Formula & Symmetry & Functional & Result \\
\hline
LaPd$_5$ & #191 & DFT (r2SCAN) & density 10.06 g/cm³; energy above competing phases -36 meV/atom; cohesive energy 4.66 eV/atom; states at Fermi level 1.00 per eV per atom \\
K$_2$NaInAs$_2$ & #72 & hybrid DFT (HSE06) & calculated band gap 1.4 eV \\
diopside-type CaMgGe$_2$O$_6$ & - & DFT (r2SCAN) & formation energy -2.5 eV/atom \\
NaZn$_2$InTe$_4$ & #121 & phonons at Γ and the response to a field (r2SCAN) & static permittivity, as AMSET was given it 10.1; polar phonon's effective energy 21 meV \\